With detailed balance with unit sticking on optB88-vdW//rev-vdW-DF2, we obtain for adsorbed HN(CH₃)₂ on Mo(111) (remark: the same calculation in rev-vdW-DF2 missed its lab check on binding energies) a log₁₀ of the desorption rate coefficient in s⁻¹ at 200 °C of 2.7, a log₁₀ of the desorption rate coefficient in s⁻¹ at 300 °C of 5.0 and a log₁₀ of the desorption rate coefficient in s⁻¹ at 400 °C of 6.6.